HfSiO₄ in I4₁/amd, no. 141, P–Y defect pair (P_{Si}–Y_{Hf}), charge -1, spin 1/2, about C1 symmetry, nucleus: O with 1 P at 1.58 Å, 1 Hf at 2.24 Å and 1 Y at 2.32 Å, 1.58 Å from the atom with the most spin by HSE06 (remark: this charge is never the stable one) -> integrated p spin density inside the atomic PAW sphere 0.011 electrons
Ba- and W-codoped o-Hf₀.₅Zr₀.₅O₂ (Pca2₁), Ba at 3.12% and W at 3.12% of the cation sublattice, zero external stress, random alloy modelled by one Hf₁₅Zr₁₅BaWO₆₄ SQS by LDA (remark: not checked against measurements) -> a-axis lattice parameter 5.216 Å, lattice constant b 5.023 Å, c-axis lattice constant 5.040 Å
beta-Si3N4 in P63/m, vacancy of N next to interstitial H, on the N site with 3 Si neighbours at a mean 1.74 Å, net spin 1 μB at charge -1 and 0 μB at charge -2, in a metastable form at charge -2 by HSE06 (remark: one charge is never the lowest (negative U)) -> mass-weighted structural difference ΔQ = (Σ m_i ΔR_i²)^½ between charge states -1 and -2 1.69 amu^½ Å, largest atom displacement on changing charge state, -1/-2 0.17 Å
cleavage of the W–O bond by HF in water for the WO₂(OH)-OWO₂OH cluster model of WO₃, 4 additional explicit H₂O, etchant at 1 mol L⁻¹, path starting with binding of the new group at the metal center by r2SCAN-D4/SMD//B3LYP-D4 (remark: this method missed its lab check; the change with temperature is unreliable; the metal has fewer neighbors than in many solids, so may react far more easily than its film; the metal may hold too few waters; ωB97M-V's barriers on metals are below measured ones; forms with a further bridge, which can be much lower, were left out) -> decadic logarithm of the Eyring–Polanyi rate per bond in s⁻¹ at 80 °C with etchant at 1 mol dm⁻³ 4.9
H-saturated Si(100)-2×1 (two H per dimer, one on each Si), band of the antisymmetric deformation of CH3 bonded to O (mixed with the antisymmetric deformation of CH3 bonded to C; umbrella of CH3 bonded to O; 2 modes per cell) at the reacting site after the step Si-H* + Hf(MeCp)2Me(OMe) → Si-Hf(MeCp)2(OMe)* + CH4, cell area 1.2 nm² by r2SCAN+rVV10 (remark: not checked against measurements; the product may have lower forms) -> absolute IR intensity A per cell (E-field perpendicular to the surface) 0.6 km/mol
α-cristobalite SiO2(101) with 4.9 single silanols per nm², band of the skeletal bend at C bonded to Mo and O (mixed with the skeletal bend at Mo bonded to five C and O; the highest in wavenumber of 4 such; one mode per cell) at the reacting site after the step Mo(CO)6 → Mo(CO)5* + CO, 1.6 nm² cell by rev-vdW-DF2 (remark: not checked against measurements; the product may have lower forms) -> absolute IR intensity A per cell (E-field perpendicular to the surface) 7.4 km/mol
ScAl₇N₈ in Cm, no. 8, Na-on-Al substitution (Na_{Al}), chemically ordered alloy, 2a site, 4 N neighbors, mean bond length 1.91 Å by HSE06 (remark: this charge state isn't settled) -> shortest Na–N separation, defect charge +1 2.24 Å, distance of the Na atom from the lattice site, charge +1 0.12 Å, shortest Na–N separation, defect charge 0 2.17 Å, distance of the Na atom from the lattice site, charge 0 0.13 Å
dissociation of adsorbed CH₃CH₂CH₃ into CH₃CHCH₃* and H* on Al-terminated Ni₂Al₃(101̄1) by rev-vdW-DF2 -> carbon-hydrogen distance in the activated complex (bond being broken) 1.53 Å, magnitude of the TS imaginary frequency with the slab atoms held fixed 1204 cm-1, total net Bader charge of the adsorbed species in the TS geometry -0.80 e, ZPE correction to the forward barrier -0.18 eV
TiB2 in P6/mmm, Ca migration by the vacancy mechanism, on Ti's site, paired with a vacancy of Ti by r²SCAN -> Bader charge on Ca at the saddle point 1.11 e, m_Ca at the TS 0 Bohr magnetons, saddle-point relaxation volume 12.0 Å3, d_min(Ca-B) at the TS 2.43 Å, d_min(Ca-Ti) at the TS 2.60 Å
loss of one Cl atom from adsorbed SiClF₃ to the Co/Si-terminated CoSi₂(110) surface, leaving SiF₃* and Cl* by harmonic transition-state theory on r2SCAN+rVV10//rev-vdW-DF2 (remark: the same calculation in rev-vdW-DF2 missed its lab check on barriers) -> log10 of the forward rate constant in s⁻¹ at 200 °C 5.8, log10 of the forward rate constant in s⁻¹ at 300 °C 6.8, log10 of the forward rate constant in s⁻¹ at 400 °C 7.6, log10 of the reverse rate constant in s⁻¹ at 300 °C, per site at unit coverages -0.7, log10 of the reaction probability per gas-surface collision at 300 °C -5.8
antipolar o-HfO₂ (Pbca) with 6.25% of cation sites occupied by Y and 6.25% by V, zero external stress, random alloy modelled by one Hf₂₈Y₂V₂O₆₄ SQS by LDA (remark: not checked against measurements) -> energy difference from the polar Pca2_1 phase, E − E(Pca2_1) -12.8 meV per formula unit
a free-standing (001) film of 6 cation layers cut from monoclinic (P21/c) ZrO2, 2×1 cell, bare, doped with 1 Ca for Zr and 1 O vacancy per 54 Å² cell, dopants in the second cation layer by LDA on r2SCAN+rVV10 geometries (remark: the same calculation in r2SCAN+rVV10 missed its lab check; includes a move of the O vacancy to the surface; the doped film is only metastable with the dopants in the middle) -> segregation energy of calcium relative to the middle of the film, negative if favourable -0.579 eV per Ca
hydroxylated monoclinic HfO2(001), with 7.6 bridging OH per nm², Ti atom (in C9H21O3Ti; bonded to 3 O, and to 3 O of the surface) of the adsorbed product of the step O-H* + Ti(OiPr)4 → O-Ti(OiPr)3* + iPrOH, coverage 0.95 per nm² by r2SCAN ΔSCF on r2SCAN+rVV10 geometries (remark: not checked against measurements; the product may have lower forms; less sure for a transition metal in a compound) -> core-level Ti 2p3/2 binding-energy shift (relative to Ti bonded to 4 O in gaseous Ti(OiPr)4) 0.30 eV, initial-state part of the Ti 2p3/2 shift (relative to Ti bonded to 4 O in gaseous Ti(OiPr)4) 1.50 eV, final-state (screening) part of the Ti 2p3/2 shift (relative to Ti bonded to 4 O in gaseous Ti(OiPr)4) -1.20 eV
splitting of surface-bound SiH₂I₂ into adsorbed SiH₂I and one iodine adatom on the silicon-terminated (112) face of tetragonal WSi₂ precovered with 8.0 chlorine atoms per square nanometer, surface cell area 1.24 nm² by RPBE//rev-vdW-DF2 (remark: the surface itself rearranges; the layer rearranges into a higher form than its reference, and a lower one may exist; the layer has a lower arrangement that the search missed; counts from the reactant's rearranged layer; the top may be too high, as its layer is in a higher form than the reactant's; may include a further rebuilding of the surface; no saddle, and the path may rise further) -> energy at the proposed path's maximum minus that of the non-interacting adsorbed products 2.54 eV
Si(NHSiH₃)(NH₂)₂-NHSiH₃ cluster model of silicon nitride at the fourth transition state of its aqueous Si-N bond cleavage by H₂F₃⁻, 3 further explicit waters, etchant at 1 mol/L, associative path; at this point: H transfer by ωB97M-V/SMD//B3LYP-D4 -> WBI(Si–N_leaving) 0.54, IAO charge on the central Si atom 1.80 e, charge of the departing N atom in the intrinsic atomic orbital basis -1.04 e
4H-SiC, Re-on-Si substitution (Re_{Si}), 4H polytype, charge +2, spin 1/2, on the quasi-cubic site of Si, about C1 symmetry, nucleus: Si with 4 C at 1.86 to 1.92 Å, 3.15 Å from the atom with the most spin, mean of 2 alike by r2SCAN on HSE06 geometries -> site spin magnetisation (Voronoi-cell integration) 0.015 electrons
reaction MoO2Br2(g) + 3 SiCl4(g) + 8 H2(g) → MoSi2(s) + SiBr2(g) + 12 HCl(g) + 2 H2O(g) by ωB97M(2) with measured sublimation enthalpies and rev-vdW-DF2's formation energy of the solid (remark: the same calculation in ωB97M-V missed its lab check) -> ΔH_r at 298 K 7.56 eV
reaction 3 Ni(dmap)2(g) + 1/2 [AlCl3]2(g) + 3/2 H2(g) → Ni3Al(s) + 3 Hdmap(g) + 3 CH3N(CH3)CH2C(CH3)O(g) + 3 HCl(g), Hdmap: 1-dimethylamino-2-propanol, dmap: 1-dimethylamino-2-propoxide by RPBE//rev-vdW-DF2 (remark: this method missed its lab check, putting depositions too far uphill) -> electronic reaction energy ΔE_r -0.04 eV, free energy of reaction, ΔG_r, at 200 °C and a partial pressure of 1 bar for each gas -4.54 eV, free energy of reaction, ΔG_r, at 300 °C and a partial pressure of 1 bar for each gas -5.42 eV, free energy of reaction, ΔG_r, at 400 °C and a partial pressure of 1 bar for each gas -6.29 eV
gaseous Zr(OMe)2, name: dimethoxozirconium by binary-encounter-Bethe (BEB) theory on G0W0 levels//ωB97X-D3(BJ) (remark: not checked against measurements; a ground state's spin is unsure; spin-contaminated) -> ⟨σ_ion v⟩ for Maxwellian electrons at kT_e = 2 eV 2.6e-15 m³/s, ⟨σ_ion v⟩ for Maxwellian electrons at kT_e = 3 eV 1e-14 m³/s, ⟨σ_ion v⟩ for Maxwellian electrons at kT_e = 5 eV 3.9e-14 m³/s, ⟨σ_ion v⟩ for Maxwellian electrons at kT_e = 10 eV 1.4e-13 m³/s
zincblende BN, C–O defect pair (C_{B}–O_{N}), net charge -1, electron spin 1/2, roughly Cs local symmetry by PBEsol on HSE06 geometries -> integrated spin density summed over all B sites 0.14 electrons, integrated spin density summed over all C sites 0.59 electrons, integrated spin density summed over all N sites 0.21 electrons, integrated spin density summed over all O sites 0.06 electrons
the aqueous cleavage of the B-O bond of B(OH)2-OSi(OH)3 (a cluster model of borosilicate glass) by H3PO4, 6 further explicit waters, etchant at 1 mol/L, associative path by ωB97M-V/SMD//B3LYP-D4 (remark: this method missed its lab check; the change with temperature is unreliable) -> largest free energy barrier at 80 °C measured from the reactants or any preceding minimum 66.2 kJ mol⁻¹, decadic logarithm of the Eyring–Polanyi rate per bond in s⁻¹ at 80 °C with etchant at 1 mol dm⁻³ 3.1, largest free energy barrier at 160 °C measured from the reactants or any preceding minimum 83.6 kJ mol⁻¹, decadic logarithm of the Eyring–Polanyi rate per bond in s⁻¹ at 160 °C with etchant at 1 mol dm⁻³ 2.9
gaseous Mo(N(CH3)2)3(SiHCl2) by PW6B95-D3(BJ)//ωB97X-D3(BJ) -> singlet–triplet energy difference (triplet minus singlet) 12.0 kJ mol⁻¹
vacant O site in amorphous In–Nb oxide (In:Nb = 5:1) by DD-PBE0 (remark: a learned potential made the glass; not checked against measurements) -> site-to-site spread (SD) of the lowest single-jump vacancy barrier, q = +2 0.28 eV
ZnSe, Ge-on-Zn substitution (Ge_{Zn}), most favourable atomic arrangement for each defect charge by HSE06 (remark: not checked against measurements) -> E(2+/+) - E_VBM 1.11 eV, dε(+2/+1)/dP, referenced to the VBM 0 meV/GPa, pressure coefficient of E_C − ε(+2/+1) 72 meV/GPa